1. Ni6GeAs (space group P4/mmm, No. 123): PET-OMat-S (machine-learned potential) lowest zone-center optical phonon frequency (negative if imaginary) 118.7 cm^-1
2. ordered ZnS0.5Te0.5 (space group R3m, No. 160), +5.4% shear deformation between [0001] and [1-100]: PET-OMat-S (machine-learned potential) lowest zone-center optical phonon frequency (negative if imaginary) 34.73 cm^-1
3. AlVO4 (space group F-43m, No. 216): GGA-PBEsol lowest zone-center optical phonon frequency (negative if imaginary) 24.63 cm^-1, mean clamped-ion dielectric constant 2.563, orientationally averaged refractive index in the long-wavelength limit 1.601, signed birefringence (nε − nω) 0.000
4. Y6WO12 (space group R-3), -2.4% uniaxial strain along [0001]: PET-MAD-S 1.6 (machine-learned potential) lowest zone-center optical phonon frequency (negative if imaginary) 109.0 cm^-1
5. BiO2 (space group C2/c), -2.4% uniaxial strain along [100], other dimensions held: r²SCAN lowest zone-center optical phonon frequency (negative if imaginary) 60.02 cm^-1
6. 1T-PdTe2: rVV10 lowest zone-center optical phonon frequency (negative if imaginary) 63.67 cm^-1
7. Sc2ZnSiO6 (space group R3, No. 146): r²SCAN lowest zone-center optical phonon frequency (negative if imaginary) 69.31 cm^-1, mean clamped-ion dielectric constant 3.992, orientationally averaged refractive index in the long-wavelength limit 1.998, signed birefringence (nε − nω) -0.054
8. Kr (space group Pm-3n, No. 223), pressurized to 3 GPa: rVV10 lowest zone-center optical phonon frequency (negative if imaginary) 33.17 cm^-1